First-principles data

## monoclinic Li2LuCu2Te4 [C2/m]
r2SCAN+D4 results
net magnetic moment μ: 0.0 μB/atom

## orthorhombic ZnCrO4 [Cmcm]
r²SCAN results
net magnetic moment μ: 0.0 μB/atom

## rhombohedral Na2Mg2N [R-3m]
r²SCAN results
net magnetic moment μ: 0.0 μB/atom

## trigonal Ba12Hf6Zr5TiO36 [P-3m1]
r²SCAN results
net magnetic moment μ: 0.0 μB/atom

## rhombohedral Th2Zn17 [R-3m]
r²SCAN results
net magnetic moment μ: 0.0 μB/atom

## monoclinic KNbTe2 [P2_1/m]
r2SCAN+rVV10 results
net magnetic moment μ: 0.0 μB/atom

## La2FeRhO6 [P21/c]
r²SCAN results
net magnetic moment μ: 0.0 μB/atom

## tetragonal Be15CrO16 [P-4m2]
r2SCAN+U results
net magnetic moment μ: 0.0 μB/atom

## rock-salt PbSe [Fm-3m]
r2SCAN+rVV10 results
net magnetic moment μ: 0.0 μB/atom

## monoclinic Cd4SbPI2 [Pc]
r2SCAN+rVV10 results
net magnetic moment μ: 0.0 μB/atom

## c-HfO2
r²SCAN results
net magnetic moment μ: 0.0 μB/atom

## orthorhombic CsInBi2Sb2 [Pnma]
r²SCAN results
net magnetic moment μ: 0.0 μB/atom